Calculated properties

- TaIr (Pm-3m, #221): PET-OMat-S (machine-learned potential) formation energy -0.28 eV/atom